- otherwise clean mixed-dimer InP(001)-(2×4) surface, reaction C(CH3)3* → H* + CH2C(CH3)2(g) (β-hydride elimination; the group's β H atom goes to a surface P atom that is bonded to its site) at the two atoms of one dimer (In-C(CH3)3 and bare P), 2.77 nm² cell: r2SCAN+rVV10 (remark: not checked against measurements) reaction energy (to the separated products) 0.58 eV, reaction energy (to the adsorbed products, before desorption) -0.15 eV, desorption energy of the gaseous product 0.73 eV
- In₂O₃ (amorphous), O atom (bonded to 4 In; 3.83 Å from the defect) at interstitial H (charge +1; as a hydroxyl; nearest metals In at 2.5 Å, In at 2.6 Å, In at 2.6 Å, In at 3.0 Å and In at 3.4 Å): r2SCAN (remark: not checked against measurements; a learned potential made the glass; without the cell's charged background, about 0.2 eV higher per unit of positive charge; with the core hole its sign may differ) initial-state O 1s binding-energy shift (relative to its element's mean in the defect-free film) 0.50 eV, initial-state O 1s binding-energy shift (relative to the same atom without the defect) 0.06 eV
- Si(100)-(2×1), with one H on each dimer atom, band of the symmetric B-Cl stretch of Cl bonded to B (mixed with the Si-B stretch of B bonded to two Cl and Si; the higher in wavenumber of 2 such; one mode per cell) at the reacting site after the step Si-H* + BCl3 → Si-BCl2* + HCl, 1.2 nm² cell: PBEsol (remark: not checked against measurements; the product may have lower forms; rough, from few k-points) infrared intensity (per cell, summed over both in-plane directions) 140 km/mol
- beta-Si₃N₄, C–B defect pair (C_Si–B_Si), net spin 0 μB at charge -1 and 1 μB at charge -2: HSE06 (remark: the pair isn't bound at some charges; from an extrapolated curve; such barriers missed their lab check, and real ones can be far lower) classical capture barrier from the configuration-coordinate curves (electron capture at charge -1) 0.17 eV, Marcus capture barrier (electron capture at charge -1) 0.02 eV